When amorphous Si83B17 oxynitride with 83% N is calculated with r²SCAN+rVV10 (remark: a learned potential made the glass), the density ρ is 2.879 g cm⁻³, the elastic modulus (E) is 223 GPa, the mean cationic coordination number ⟨CN⟩ is 3.83, the bond length (mean) is 1.692 Å and the E_form is -1.32 eV/atom.
When non-crystalline Al₀.₄Hf₀.₃₄La₀.₂₆O₁.₆₇ is calculated with r²SCAN+rVV10 (remark: a learned potential made the glass), the density ρ is 6.396 g cm⁻³, the elastic modulus (E) is 117 GPa, the mean cationic coordination number ⟨CN⟩ is 5.77, the bond length (mean) is 2.143 Å and the E_form is -3.55 eV/atom.
When amorphous As27Ge18Se42.9Te12.1 is calculated with a learned potential, the density ρ is 4.394 g cm⁻³, the number density is 32.03 atoms/nm³ and the MCN is 2.655.
When non-crystalline Te₀.₆₆Si₀.₃₄ is calculated with r²SCAN+rVV10 (remark: a learned potential made the glass), the density ρ is 4.394 g cm⁻³, the elastic modulus (E) is 18.9 GPa, the average coordination number Z is 2.70, the bond length (mean) is 2.540 Å and the E_form is 0.0201 eV/atom.
When non-crystalline La₀.₆₄Mg₀.₂₉Si₀.₀₇O₁.₃₉ is calculated with r²SCAN+rVV10 (remark: a learned potential made the glass), the density ρ is 5.467 g cm⁻³, the elastic modulus (E) is 80.7 GPa, the mean cationic coordination number ⟨CN⟩ is 5.74, the bond length (mean) is 2.327 Å and the E_form is -3.41 eV/atom.
We ran r²SCAN+rVV10 on non-crystalline In₀.₇₂Ge₀.₂₈O₁.₆₄ (remark: a learned potential made the glass) and found that its density ρ is 6.273 g cm⁻³, its elastic modulus (E) is 98.5 GPa, its mean cationic coordination number ⟨CN⟩ is 5.36, its bond length (mean) is 2.072 Å and its E_form is -1.78 eV/atom.
We ran r²SCAN+rVV10 on amorphous Si84Ba6Al5B5 oxynitride with 22% N (remark: a learned potential made the glass) and found that its density ρ is 2.644 g cm⁻³, its elastic modulus (E) is 80.4 GPa, its mean cationic coordination number ⟨CN⟩ is 4.13, its bond length (mean) is 1.790 Å and its E_form is -2.49 eV/atom.
When non-crystalline La₀.₄Sr₀.₃₆Zr₀.₂₄O₁.₄₄ is calculated with r²SCAN+rVV10 (remark: a learned potential made the glass), the density ρ is 5.419 g cm⁻³, the elastic modulus (E) is 79.2 GPa, the mean cationic coordination number ⟨CN⟩ is 6.14, the bond length (mean) is 2.408 Å and the E_form is -3.49 eV/atom.
We ran r²SCAN+rVV10 on non-crystalline Hf₀.₆₄Ta₀.₁₉Sc₀.₁₂Ti₀.₀₅O₂.₀₄ (remark: a learned potential made the glass) and found that its density ρ is 8.307 g cm⁻³, its elastic modulus (E) is 134 GPa, its mean cationic coordination number ⟨CN⟩ is 6.20, its bond length (mean) is 2.072 Å and its E_form is -3.57 eV/atom.
When a-Co₀.₇₄Y₀.₁₈B₀.₀₈ is calculated with r²SCAN (remark: a learned potential made the glass), the density ρ is 7.270 g cm⁻³, the average coordination number Z is 11.7, the bond length (mean) is 2.653 Å and the E_form is 0.0155 eV/atom.
We ran r²SCAN+rVV10 on non-crystalline Te₀.₆₉Ge₀.₃₁ (remark: a learned potential made the glass) and found that its density ρ is 5.396 g cm⁻³, its elastic modulus (E) is 20.8 GPa, its average coordination number Z is 2.67, its bond length (mean) is 2.676 Å and its E_form is 0.0605 eV/atom.
When non-crystalline Zr₀.₆₇Al₀.₁₇Ba₀.₁₆O₁.₇₅ is calculated with r²SCAN+rVV10 (remark: a learned potential made the glass), the density ρ is 5.073 g cm⁻³, the elastic modulus (E) is 96.8 GPa, the mean cationic coordination number ⟨CN⟩ is 6.24, the bond length (mean) is 2.233 Å and the E_form is -3.54 eV/atom.
We ran r²SCAN+rVV10 on non-crystalline Sn₀.₄₂In₀.₂₇Si₀.₂₅Zn₀.₀₆O₁.₈ (remark: a learned potential made the glass) and found that its density ρ is 5.524 g cm⁻³, its elastic modulus (E) is 102 GPa, its mean cationic coordination number ⟨CN⟩ is 5.20, its bond length (mean) is 2.001 Å and its E_form is -2.04 eV/atom.
We ran r²SCAN on a-Fe₀.₇₅B₀.₁₄Nb₀.₀₆Al₀.₀₅ (remark: a learned potential made the glass) and found that its density ρ is 7.282 g cm⁻³, its average coordination number Z is 12.3, its bond length (mean) is 2.536 Å and its E_form is 0.0337 eV/atom.
We ran r²SCAN+rVV10 on non-crystalline Hf₀.₆₃Y₀.₂₃Al₀.₁₄O₁.₈₁ (remark: a learned potential made the glass) and found that its density ρ is 7.910 g cm⁻³, its elastic modulus (E) is 146 GPa, its mean cationic coordination number ⟨CN⟩ is 6.23, its bond length (mean) is 2.131 Å and its E_form is -3.70 eV/atom.
When non-crystalline silicon barium aluminum boron oxynitride (Si₀.₈₄Ba₀.₀₆Al₀.₀₅B₀.₀₅O₀.₉₂₅N₀.₆₄₃) is calculated with r²SCAN+rVV10 (remark: a learned potential made the glass), the density ρ is 2.815 g cm⁻³, the elastic modulus (E) is 124 GPa, the mean cationic coordination number ⟨CN⟩ is 4.13, the bond length (mean) is 1.812 Å and the E_form is -2.12 eV/atom.
When amorphous La47Ta33Hf14Al6 oxide is calculated with r²SCAN+rVV10 (remark: a learned potential made the glass), the density ρ is 7.097 g cm⁻³, the elastic modulus (E) is 88.8 GPa, the mean cationic coordination number ⟨CN⟩ is 6.31, the bond length (mean) is 2.255 Å and the E_form is -3.52 eV/atom.
We ran r²SCAN+rVV10 on non-crystalline In₀.₃₇Ge₀.₂₆Sn₀.₂Zn₀.₁₇O₁.₆₅ (remark: a learned potential made the glass) and found that its density ρ is 5.930 g cm⁻³, its elastic modulus (E) is 98.1 GPa, its mean cationic coordination number ⟨CN⟩ is 5.15, its bond length (mean) is 2.031 Å and its E_form is -1.75 eV/atom.
When non-crystalline hafnium zirconium lanthanum yttrium oxynitride (Hf₀.₆₂Zr₀.₁₇La₀.₁₃Y₀.₀₈O₁.₂₆₃N₀.₄₂₁) is calculated with r²SCAN+rVV10 (remark: a learned potential made the glass), the density ρ is 8.092 g cm⁻³, the elastic modulus (E) is 136 GPa, the mean cationic coordination number ⟨CN⟩ is 6.18, the bond length (mean) is 2.203 Å and the E_form is -3.19 eV/atom.
When non-crystalline Ge₀.₄₄Te₀.₃₆As₀.₂ is calculated with r²SCAN+rVV10 (remark: a learned potential made the glass), the density ρ is 5.334 g cm⁻³, the elastic modulus (E) is 31.0 GPa, the average coordination number Z is 3.08, the bond length (mean) is 2.600 Å and the E_form is 0.0841 eV/atom.
When amorphous Zn66Ga28In6 oxide is calculated with r²SCAN+rVV10 (remark: a learned potential made the glass), the density ρ is 5.520 g cm⁻³, the elastic modulus (E) is 97.6 GPa, the mean cationic coordination number ⟨CN⟩ is 4.35, the bond length (mean) is 1.974 Å and the E_form is -1.70 eV/atom.
When amorphous In71Si22Ga7 oxide is calculated with r²SCAN+rVV10 (remark: a learned potential made the glass), the density ρ is 5.838 g cm⁻³, the elastic modulus (E) is 106 GPa, the mean cationic coordination number ⟨CN⟩ is 5.24, the bond length (mean) is 2.054 Å and the E_form is -2.10 eV/atom.
When amorphous Fe60Co26P14 is calculated with r²SCAN (remark: a learned potential made the glass), the density ρ is 7.572 g cm⁻³, the average coordination number Z is 12.4, the bond length (mean) is 2.556 Å and the E_form is -0.0664 eV/atom.
We ran r²SCAN+rVV10 on non-crystalline Al₀.₆₇Zr₀.₃₃O₁.₆₇ (remark: a learned potential made the glass) and found that its density ρ is 4.137 g cm⁻³, its elastic modulus (E) is 154 GPa, its mean cationic coordination number ⟨CN⟩ is 5.29, its bond length (mean) is 1.945 Å and its E_form is -3.37 eV/atom.
When amorphous La63Si37 oxide is calculated with a learned potential, the density ρ is 5.101 g cm⁻³, the number density is 66.03 atoms/nm³ and the mean cationic coordination number is 6.075.
We ran r²SCAN+rVV10 on non-crystalline Si₀.₃₁Zr₀.₂₄Al₀.₂₃Ti₀.₂₂O₁.₈₉ (remark: a learned potential made the glass) and found that its density ρ is 3.510 g cm⁻³, its elastic modulus (E) is 92.9 GPa, its mean cationic coordination number ⟨CN⟩ is 4.85, its bond length (mean) is 1.873 Å and its E_form is -3.23 eV/atom.
When non-crystalline Si₀.₅La₀.₃₄P₀.₁₆O₁.₉₁ is calculated with r²SCAN+rVV10 (remark: a learned potential made the glass), the density ρ is 3.943 g cm⁻³, the elastic modulus (E) is 64.4 GPa, the mean cationic coordination number ⟨CN⟩ is 5.16, the bond length (mean) is 2.058 Å and the E_form is -3.18 eV/atom.
We ran r²SCAN+rVV10 on non-crystalline Se₀.₃₈Sb₀.₃₇Ge₀.₂₅ (remark: a learned potential made the glass) and found that its density ρ is 5.347 g cm⁻³, its elastic modulus (E) is 30.9 GPa, its average coordination number Z is 2.97, its bond length (mean) is 2.635 Å and its E_form is -0.0548 eV/atom.
We ran r²SCAN+rVV10 on non-crystalline Hf₀.₃₃Y₀.₂₅Si₀.₂₄Zr₀.₁₈O₁.₈₈ (remark: a learned potential made the glass) and found that its density ρ is 6.050 g cm⁻³, its elastic modulus (E) is 122 GPa, its mean cationic coordination number ⟨CN⟩ is 5.90, its bond length (mean) is 2.096 Å and its E_form is -3.57 eV/atom.
We ran r²SCAN+rVV10 on non-crystalline indium gallium zinc oxide (Ga/(In+Ga+Zn) = 0.2, Zn/(In+Ga+Zn) = 0.17) (remark: a learned potential made the glass) and found that its density ρ is 6.405 g cm⁻³, its elastic modulus (E) is 105 GPa, its mean cationic coordination number ⟨CN⟩ is 5.15, its bond length (mean) is 2.087 Å and its E_form is -1.78 eV/atom.
When non-crystalline silicon lanthanum magnesium oxynitride (Si₀.₇La₀.₁₆Mg₀.₁₄O₀.₅₃₂N₀.₈₃₂) is calculated with r²SCAN+rVV10 (remark: a learned potential made the glass), the density ρ is 3.702 g cm⁻³, the elastic modulus (E) is 144 GPa, the mean cationic coordination number ⟨CN⟩ is 4.59, the bond length (mean) is 1.985 Å and the E_form is -1.95 eV/atom.
We ran r²SCAN+rVV10 on non-crystalline hafnium zirconium oxynitride (Hf₀.₈₂Zr₀.₁₈O₁.₅₀₅N₀.₃₃) (remark: a learned potential made the glass) and found that its density ρ is 8.816 g cm⁻³, its elastic modulus (E) is 146 GPa, its mean cationic coordination number ⟨CN⟩ is 6.18, its bond length (mean) is 2.123 Å and its E_form is -3.30 eV/atom.